compound	symmetry	system	theory	remark	step formation energy E_step per unit cell along the step [meV]	ledge energy per unit length [meV/Å]
Co	P63/mmc	step along [0001] on the (10-10) surface, unreconstructed, terrace ending in a close pair of planes, one layer high, from the vicinal (3-1-20) surface with terraces 6.1 Å wide, second lowest-energy edge termination in PBEsol, whose least coordinated atom is Co with 5 neighbours	LDA on rescaled PBEsol geometries	the same calculation in r2SCAN+rVV10 missed its lab check	1179	301.0